Crystal & System & Method & Remark & Quadrupole coupling C_Q of ¹⁷O [MHz] \\
\hline
underdense amorphous InGaZnO₄ of density 5.53 g/cm³ & O atom (bonded to 1 In, 1 Ga and 2 Zn; 2.90 Å from the defect) at an O vacancy holding one H (charge -1; as H on metal; the missing O was bonded to 1 Ga and 3 Zn; nearest metals Zn at 2.0 Å, Ga at 2.2 Å, Zn at 2.5 Å, Zn at 2.5 Å and Zn at 2.7 Å) & LAK on r²SCAN geometries & such values missed their lab check; a learned potential made the glass; it may ionize in a larger cell; metals trap two of the electrons, and in HSE06 such forms are almost never as stable as charge +1 & -2.23 \\